cubic double perovskite Ba2BiTaO6, +1.5% uniaxial deformation along [001] | DFT (PBE) | V/N 16.5 Å^3/atom
monoclinic In2V2O3S3 (C2), ferromagnetic order | DFT (LDA) | D(E) averaged from about 0.4 eV below to about 0.4 eV above EF 0.430 states/eV per atom | spin polarisation in the vicinity of the Fermi level 74.58 % | largest on-site spin moment 1.987 μB
monoclinic Sc5InN6 (C2/m) | PBE0+D3(BJ)-ATM | calculated band gap Eg 2.33 eV
Cs3AuS (P63/mmc) | DFT (PBEsol) | calculated band gap Eg 1.79 eV
cubic Cd2Sb2O7 (Fd-3m), (001) in-plane biaxial strain of -2% | DFT (PBE) | calculated density 6.931 g/cm³ | ⟨dNN⟩ 2.055 angstrom | shortest center-to-vertex distance in the O coordination polyhedron 1.974 angstrom | longest center-to-vertex distance in the O coordination polyhedron 2.244 angstrom | ε⊥ (normal to the (001) plane) 1.608 %
monoclinic ordered Ge0.5Si2.5N4 (Pm) | HSE06@PBE | calculated band gap Eg 5.60 eV
cubic CoHf2 (Fm-3m) | SevenNet-0 (machine-learned potential) | lowest Γ-point phonon frequency excluding acoustic modes (imaginary reported as negative) 93.24 cm⁻¹
monoclinic In3SbSeTe5 (Cm) | DFT (LDA) (remark: doubtful) | D(E) averaged from about 0.2 eV below to about 0.2 eV above EF 0.226 states/eV per atom
monoclinic TlBiTeSe (C2/m) | AM05 | orientationally averaged effective hole mass (harmonic average) 0.146 m_e | VRH shear modulus G 19.92 GPa | Young's modulus E in the Hill approximation 50.04 GPa
orthorhombic Ti2Nb3Mo3 (Pmm2), (010) biaxial strain, ε∥ = +2.4%, ε⊥ = 0 | DFT (r2SCAN) | ⟨dNN⟩ 2.791 angstrom | shortest center-to-vertex distance in the Nb coordination polyhedron 2.760 angstrom | longest center-to-vertex distance in the Nb coordination polyhedron 3.468 angstrom
Co2VMoO8 (C2/m) | PBE+U | V/N 12.3 Å^3/atom
trigonal ordered Cd0.5Zn0.5O (P3m1), (0001) in-plane biaxial strain of -0.5% | SCAN | energy difference ΔE with respect to the unstrained lattice 0.474 meV atom⁻¹ | avg. in-plane stress (+ = tension) -0.895 GPa
monoclinic LiSbS2 (C2/c), (100) in-plane biaxial strain of +0.5% | DFT (PBEsol) | longest center-to-vertex distance in the Li coordination polyhedron 2.741 angstrom | ε⊥ (normal to the (100) plane) -0.278 %
InF3 (R-3c) | rSCAN | calculated direct band gap 5.079 eV [expt.: band gap 8.2 eV]
monoclinic Cd3In2GeO8 (Cm), (001) in-plane biaxial strain of -0.5% | DFT (PBEsol) | V/N 13.5 Å^3/atom
MoSSe, 2D sheet, both in-plane lattice constants changed by -1% | DFT (PBEsol) | ⟨dNN⟩ 2.424 angstrom | thickness excluding van der Waals radii 3.532 angstrom | shortest center-to-vertex distance in the S coordination polyhedron 2.374 angstrom | longest center-to-vertex distance in the S coordination polyhedron 2.387 angstrom
AgNdO2 (I41/amd) | MACE-MPA-0 (machine-learned potential) | ΔHf -2.19 eV/atom
orthorhombic TiO2 (Pnma) | DFT (PBE) | calculated band gap Eg 3.13 eV [expt.: TiO2 (anatase, I41/amd): band gap 3.2 eV]
rhombohedral In2CTe (R3m), (0001) in-plane biaxial strain of +1% | MACE-MPA-0 (machine-learned potential) | energy difference ΔE with respect to the unstrained lattice 1.422 meV atom⁻¹ | avg. in-plane stress (+ = tension) 0.892 GPa
orthorhombic ordered Mg0.5Cd0.5SnO3 (Pmn21), (001) in-plane biaxial strain of +1.5% | DFT (PBEsol) | V/N 11.8 Å^3/atom
NiCr2O4 (Fd-3m), +1.5% biaxial strain in the (001) plane | optB88-vdW | calculated band gap Eg 0.00 eV [expt.: unstrained NiCr2O4 (spinel, Fd-3m): optical gap 1.8 eV (ceramic, 298 K, UV-Vis absorption)]
cubic TiCo2Be (Fm-3m) | DFT (r2SCAN) | V/N 10.6 Å^3/atom
cubic NiIn2 (Fm-3m) | AM05 | bulk modulus B 90 GPa
MgZnO2 (R-3m), +1.5% biaxial strain in the (0001) plane | PET-OMat-S (machine-learned potential) (remark: without LO-TO splitting) | maximum zone-center phonon frequency (no LO-TO splitting) 502 cm⁻¹